Computed values

Ta2NiRhBe2 (#63), (1 1 2) facet, without spin polarization | DFT (r2SCAN) | surface energy: 2.63 J/m^2
SrCaHf2O6 (#11), (1 0 0) facet | r²SCAN+rVV10 | surface energy: 1.64 J/m^2
W3Os2SiC (#227), (2 1 1) facet | DFT-PBEsol | surface energy: 2.93 J/m^2
Sn2(AsO4)(PO4)(OH)2·2H2O (#1), (1 0 0) facet | DFT (r2SCAN) | surface energy: 0.44 J/m^2
Lu2InSi2 (P4/mbm), (310) surface | DFT (r2SCAN) | surface energy: 1.06 J/m^2
NaSiSe2 (#13), (0 1 0) facet | r²SCAN+rVV10 | surface energy: 0.35 J/m^2
Ba2Au2Ge (#71), (1 2 1) facet | DFT (r2SCAN) | surface energy: 0.46 J/m^2
Ca4NiO6 (R-3c), (01-12) surface, no spin | DFT (r2SCAN) | surface energy: 1.41 J/m^2
KSbO3-type Bi3Ir3O11, (1 1 0) facet | DFT (r2SCAN) | surface energy: 1.25 J/m^2
CuMg(OH)3 (#19), (0 1 1) facet | r²SCAN+U+rVV10 | surface energy: 0.59 J/m^2
LaCoAl (#12), (0 0 1) facet, without spin polarization | DFT (r2SCAN) | surface energy: 0.80 J/m^2
Hf4Ge2N3 (#164), (10-12) facet | DFT (r2SCAN) | surface energy: 1.60 J/m^2